- amorphous In-Ga-Zn oxide (In:Ga:Zn = 1:4:1), O atom (bonded to 3 Ga at 1.85 to 1.97 Å), defect-free, quenched sample 7: r2SCAN with semicore states (remark: such values missed their lab check; a learned potential made the glass) quadrupole coupling C_Q of ¹⁷O 6.29 MHz
- pristine InAs(110) surface, etch step *AsH2 + *AsH → *As + AsH3(g) (AsH3 forming from AsH2 and a neighbouring AsH; once the site has reacted with 3 HBr), 1.57 nm² cell: r2SCAN+rVV10 As-H distance at the transition state (a bond that the reaction forms) 1.93 Å, As-H distance at the transition state (a bond that the reaction breaks) 1.76 Å, As-In distance at the transition state (a bond that the reaction breaks, shorter of two) 2.66 Å, As-In distance at the transition state (a bond that the reaction breaks, longer of two) 3.63 Å, lower bound on the transition state's imaginary frequency 566 cm-1
- a-InGaZnO (In:Ga:Zn = 2:1:3), Zn atom (bonded to 4 O at 1.93 to 2.05 Å), defect-free, quenched sample 5: LAK on r2SCAN geometries (remark: such values missed their lab check; a learned potential made the glass) quadrupole coupling C_Q of ⁶⁷Zn 21.3 MHz
- interstitial H near the interfaces of the ZrO2/SiO2 stack on Si(001), 0.7 Å into the amorphous SiO2 from interface 2, the first interface of SiO2 with ZrO2, bonded to 1 O at charge +1, bonded to 1 Zr at charge -1: TASK (remark: one site in one model; shallow levels aren't counted; its depth differs with its charge) stable charge with the Fermi level at the VBM of Si 1 e, stable charge with the Fermi level at the CBM of Si -1 e
- bond-breaking step HCOOH* → COOH* + H* on iodine-precovered molybdenum (110), 5.3 I nm⁻², 1.12 nm² cell: harmonic transition-state theory on RPBE//rev-vdW-DF2 (remark: the barrier may be too high, as the path starts above the reactants' lowest state; the layer rearranges into a higher form than its reference, and a lower one may exist; any barrier to entering the layer is left out) log10 of the reaction probability per collision from the gas (300 °C, if the layer doesn't block it) -10.2
- perovskite BaTiO3 with 1 Al substituting for Ti and 1 H interstitial per 8 formula units, lowest arrangement found, stress-free, space group P1: r2SCAN+rVV10 (remark: not checked against measurements) largest displacement of O from its ideal site 0.10 Å, mean bond length of H 0.961 Å, shortest bond of H 0.961 Å, effective coordination number of H 1
- dissociation of Mo(CO)6* into Mo(CO)5* and CO* on Mo/N-terminated β-Mo2N(001): optB88-vdW//rev-vdW-DF2 (remark: this method puts whole depositions too far uphill) reaction energy (each species adsorbed separately) -1.38 eV
- clean TiN(100), ordered monolayer of the alkyne C20H38 (R-C≡CH → RCC* + ½ H2, R = octadecyl), 3.2 molecules per nm², 2 per cell: rev-vdW-DF2 number of gauche bonds in the tails 0 per cell, mean number of bonds to the surface 3 per molecule, mean bond length from the molecule's C to the surface's Ti 2.46 Å
- clean (010)-oriented NiSi surface (Pnma convention, b shorter than a and c), N atom (bonded to 2 C and Zr; one of 2 alike) of intact adsorbed Zr(NMe2)4, coverage 0.44 per nm²: RPBE ΔSCF on r2SCAN+rVV10 geometries (remark: not checked against measurements; the thin slab distorts; the surface is metastable, as it has a lower form; partly dissociated, with a bond stretched by over 18%) core-level N 1s binding-energy shift (relative to N bonded to 2 C and Zr in gaseous Zr(NMe2)4, after adding the adsorbate-free surface's work function) -0.25 eV
- a-InGaZnO (In:Ga:Zn = 1:3:2), O atom (neighbours Ga at 1.90 Å (which has 4 O), Zn at 2.10 Å (4 O), In at 2.22 Å (5 O), In at 2.26 Å (6 O); 2.76 Å from the defect) at an O vacancy (charge +2; the missing O was bonded to 2 In, 1 Ga and 1 Zn; nearest metals Zn at 2.2 Å, In at 2.3 Å, In at 2.3 Å, Ga at 2.9 Å and Ga at 3.2 Å): LAK with a full core hole on r2SCAN geometries (remark: such values missed their lab check; a learned potential made the glass) shift of the onset of the O K-edge absorption (relative to the same atom without the defect) -0.67 eV, shift of the centroid of the O K-edge absorption (relative to the same atom without the defect) -0.15 eV
- reaction Mo((CH3)3CN)2(N(CH3)2)2* → Mo((CH3)3CN)2(N(CH3)2)* + N(CH3)2* on Si-terminated tetragonal MoSi2(112) precovered with 4.8 Cl per nm², 1.65 nm² cell: rev-vdW-DF2 (remark: this method missed its lab check on clean surfaces' barriers; the surface itself rearranges; the layer rearranges into a higher form than its reference, and a lower one may exist; any barrier to entering the layer is left out) energy of the transition state relative to the gas-phase reactant -0.49 eV
- baddeleyite (ZrO2), fluorine in an interstitial position complexed with a substitutional titanium impurity at the zirconium site, charge -1: DFT (r2SCAN) (remark: such values missed their lab check) initial-state O 1s binding-energy shift from the perfect crystal (one atom 3.2 Å from the defect's centre) -0.30 eV, initial-state O 1s binding-energy shift from the perfect crystal (one atom 3.3 Å from the defect's centre) -0.30 eV, initial-state O 1s binding-energy shift from the perfect crystal (one atom 3.4 Å from the defect's centre) -0.26 eV, initial-state O 1s binding-energy shift from the perfect crystal (one atom 3.6 Å from the defect's centre, the lower in value of 2 sorts there) -0.36 eV, initial-state O 1s binding-energy shift from the perfect crystal (one atom 3.6 Å from the defect's centre, the higher in value of 2 sorts there) -0.08 eV, initial-state O 1s binding-energy shift from the perfect crystal (one atom 4.4 Å from the defect's centre) -0.26 eV
- amorphous In-Ga-Zn oxide (In:Ga:Zn = 3:2:1), Zn atom (bonded to 5 O; 3.12 Å from the defect) at interstitial H (charge -1; as H on metal; nearest metals Zn at 1.7 Å, Zn at 1.8 Å, Ga at 3.1 Å, Zn at 3.1 Å and Ga at 3.2 Å): DFT (r2SCAN) (remark: not checked against measurements; a learned potential made the glass; usually not the lowest form at this charge; without the cell's charged background, about 0.2 eV higher per unit of positive charge; with the core hole its sign may differ) initial-state Zn 1s binding-energy shift (relative to its element's mean in the defect-free film) -0.20 eV, initial-state Zn 1s binding-energy shift (relative to the same atom without the defect) 0.02 eV
- 4H-SiC [P63mc], oxygen in an interstitial position complexed with a carbon interstitial, net spin 0 μB at charge +2 and 1 μB at charge +1: DD-r2SCAN (remark: such barriers missed their lab check, and real ones can be far lower) Marcus capture barrier (electron capture at charge +2) 1.92 eV, classical capture barrier from the configuration-coordinate curves (hole capture at charge +1) 0.34 eV, Marcus capture barrier (hole capture at charge +1) 0.33 eV
- single Y adatom on one-layer WS2: transition-state theory on PBEsol (remark: the same calculation in r2SCAN+rVV10 missed its lab check on barriers; assumes that the spin changes freely along the path; the prefactor is assumed, and may be tenfold off) rate per path of hopping in the easiest direction (25 °C) 2300 s⁻¹, rate per path of hopping in the easiest direction (100 °C) 230000 s⁻¹, rate per path of hopping in the easiest direction (250 °C) 4.6e+07 s⁻¹, rate per path of hopping in the easiest direction (400 °C) 9.3e+08 s⁻¹
- wurtzite GaN [P63mc], substitutional oxygen impurity at the nitrogen site complexed with a substitutional manganese impurity at the gallium site, charge 0, spin 5/2, about Cs symmetry, nucleus: Ga with 4 N at 1.91 to 1.96 Å, 3.16 Å from the atom with the most spin, mean of 2 alike: r2SCAN on HSE06 geometries quadrupole coupling eQVzz/h of ⁶⁹Ga -8.78 MHz, net spin on the atom (in its Voronoi cell) 0.010 electrons